{"compound": "GaTe1−xSx (x = 0.75)", "space_group": "#194", "system": "random alloy", "method": "r2SCAN+rVV10", "formation energy [eV/atom]": -0.66}
{"compound": "BiV0.75As0.25O4", "space_group": "I41/a", "system": "random alloy", "method": "DFT-r2SCAN", "formation energy [eV/atom]": -1.95}
{"compound": "NaMnCl5", "space_group": "#15", "method": "r2SCAN+U+rVV10", "formation energy [eV/atom]": -1.25}
{"compound": "TiCr2AlC2", "space_group": "P63/mmc", "method": "DFT-r2SCAN", "formation energy [eV/atom]": -0.43}
{"compound": "Sr3Fe3Nb0.8Sb0.2Si2O14", "space_group": "#150", "system": "random alloy", "method": "r2SCAN+U", "formation energy [eV/atom]": -2.75}
{"compound": "C10H8CdCl2N2", "space_group": "Pban", "method": "r2SCAN+rVV10", "formation energy [eV/atom]": -0.19}
{"compound": "RbKPb2As2", "space_group": "P3m1", "method": "r2SCAN+rVV10", "formation energy [eV/atom]": -0.46}
{"compound": "Y2Mo1.5Ti0.5O7", "space_group": "#227", "system": "random alloy", "method": "r2SCAN+U", "remark": "The cell didn't keep the structure that is given, since the atoms of one kind of site moved 0.10 Å together, so its values are those of a distorted form", "formation energy [eV/atom]": -3.14}
{"compound": "SnVO2", "space_group": "R-3m", "method": "DFT-r2SCAN", "formation energy [eV/atom]": -1.88}
{"compound": "Ge3Te4", "space_group": "#166", "method": "r2SCAN+rVV10", "formation energy [eV/atom]": -0.03}
{"compound": "Mg2ZnN2", "space_group": "#139", "method": "DFT-r2SCAN", "formation energy [eV/atom]": -0.61}
{"compound": "GdCu2O4", "space_group": "#15", "method": "DFT-r2SCAN", "formation energy [eV/atom]": -1.86}